the transition state in the aqueous cleavage of the Ga-O bond of [Ga(OH)3-OSi(OH)3]⁻ (a cluster model of a silicate of Ga) by acid hydrolysis with H3O⁺, 3 further explicit waters, etchant at 1 mol/L, hydrolysis; at this point: Ga-O breaks
functional: ωB97M-V/SMD//B3LYP-D4
Wiberg bond index (WBI) for the Ga-O bond to the departing group: 0.07
net atomic charge of the gallium centre from intrinsic atomic orbitals: 1.36 e
IAO partial charge of the leaving oxygen atom: -0.89 e

InGaZnO4 (amorphous), O atom (bonded to 3 In and 1 Ga at 1.99 to 2.19 Å), defect-free, quenched sample 6
functional: r²SCAN with semicore states
remark: such values missed their lab check; a learned potential made the glass
oxygen-17 quadrupolar coupling C_Q: -2.50 MHz

TiN(111), with a full layer of NH in the places of the next N, reaction N-H* + TiCl4 → N-TiCl3* + HCl (first ligand exchange), 0.93 nm² cell
functional: RPBE//r²SCAN+rVV10
remark: not checked against measurements
pre-reaction adsorption energy, negative when bound: -0.28 eV
reaction energy ΔE, separated reactants → separated products: 0.56 eV
reaction energy for the lowest-energy site found, between separated reactants and separated products: 0.37 eV
reaction energy from separated reactants to adsorbed products, before desorption: 0.52 eV
ΔE_des of the gaseous product: 0.04 eV

amorphous In-Ga-Zn-O (In:Ga:Zn = 4:2:3), O atom (bonded to 1 In and 3 Zn at 1.89 to 2.14 Å), defect-free, quenched sample 4
functional: r2SCAN
remark: such values missed their lab check; a learned potential made the glass
oxygen-17 quadrupolar coupling C_Q: -1.96 MHz
EFG tensor asymmetry: 0.10

the reaction chain-C6* → CCCCC* + C* on Al-terminated γ-TiAl(110), chain-C6: a chain of bare carbon atoms
functional: harmonic transition-state theory on rev-vdW-DF2
remark: this method missed its lab check on barriers; the surface itself rearranges; a much lower path may exist
log10 k_fwd (s⁻¹) at 200 °C: -0.7
log10 k_fwd (s⁻¹) at 300 °C: 1.8
log10 k_fwd (s⁻¹) at 400 °C: 3.5
base-10 logarithm of the per-site reverse rate constant in s⁻¹ at 300 °C and unit coverages: -0.9

compacted amorphous SiO2, reaction Si-O + HF → Si-F + H-O of one molecule with one Si-O bond, at one 1.64 Å bond picked for a low product, with the attacked Si bonded to 4 O, and the leaving O to 2 Si at an angle of 123° to the bond
functional: transition-state theory on r²SCAN+rVV10
remark: not checked against measurements; the glass is a bond-switching model; a higher saddle may lie on the way; no tunnelling or back reaction
log₁₀(k_0/s⁻¹) at 900 °C, with the zero-point term absorbed into the prefactor k_0: 13.1

electron-induced loss of a singly charged oxygen cation from gas-phase SO2Br leaving neutral SOBr and 2 free electrons
functional: PBE0-D3(BJ)//ωB97X-D3(BJ)
remark: not checked against measurements
E_th (thermochemical, 0 K): 17.54 eV

zinc-blende GeSi, Ta dopant on a Ge site (Ta_Ge)
functional: r²SCAN with HSE06 band edges
lowest thermodynamically stable charge state: -1 e

2×1-reconstructed Si(001) with rebonded SB steps, otherwise H-terminated, reaction SiH3CH3(g) → SiH2CH3* + H* (dissociative adsorption) at two neighbouring rebonded atoms at a step's foot (bare Si and bare Si), 4.73 nm² cell
functional: transition-state theory on r²SCAN+rVV10
remark: this method missed its lab check on barriers; the saddle may be that of another motion
log10[k(800 °C)/s⁻¹], starting from the adsorbed state: 11.9

C vacancy near the interface of SiO2 on 4H-SiC(11-20), 5.3 Å into the 4H-SiC from interface 2, at a site bonded to 4 Si
functional: r2SCAN
remark: one site in one model; shallow levels aren't counted
stable charge state at the VBM of 4H-SiC: 2 e
lowest-formation-energy charge state at the 4H-SiC conduction band minimum: -2 e

Al-doped tetragonal (P42/nmc) ZrO2 with Al on 18.8% of cation sites and compensating vacancies on 4.69% of O sites, stress-free, one quasi-random Zr26Al6O61 cell
functional: r²SCAN+rVV10
remark: not checked against measurements; the tetragonal cell is distorted, and is tetragonal only on average
arithmetic mean of the Voigt and Reuss bulk moduli: 181 GPa
Hill shear modulus, G_H: 66 GPa

gas-phase dissociation Hf(NMe2)3(OEt) → Hf(NMe2)2(OEt) + NMe2
functional: r²SCAN-D4//ωB97X-D3(BJ)
remark: not checked against measurements
0 K bond dissociation energy: 3.82 eV

RuO adsorbed on Ru(0001) precovered with 5.9 I per nm², 1.02 nm² cell
functional: rev-vdW-DF2
shortest Ru_ads–Ru_surf distance: 2.29 angstrom
nearest surface Ru distance from adsorbate O: 1.95 angstrom
internal Ru-O bond length of the adsorbate: 1.86 angstrom

B on Ti's site in amorphous TiN, mean over sites
functional: r2SCAN
remark: not checked against measurements; a learned potential made the glass; sites were chosen for an easy hop of the host's atom
vacancy exchange barrier with a neighboring Ti vacancy: 1.09 eV

the coincidence interface of Cu(111) with Ta-terminated rock-salt TaN(111), matched at 13:9 surface cells, rotated by 13.9°, TaN strained by -2.3% and -2.3%
functional: r2SCAN
remark: not checked against measurements; an idealized interface; the partner has distorted
work of separation for cleavage within the Cu, with its interfacial layer left attached: 2.90 J m⁻²

unsupported 6-cation-layer (100) slab cleaved from ferroelectric o-Hf0.5Zr0.5O2 (Pca21), polar axis c, Hf and Zr in alternate planes, at +1.5% biaxial strain, bare
functional: r²SCAN+rVV10
remark: not checked against measurements; it may have no barrier to the lower form; only metastable
tensile (+) or compressive (−) surface stress along the cell's 5.11 Å axis: 1.22 N/m
transverse surface stress (90° to the 5.11 Å cell axis, tensile > 0): 1.11 N/m
magnitude of the shear component of the surface stress along the 5.11 Å axis: 5.82 N/m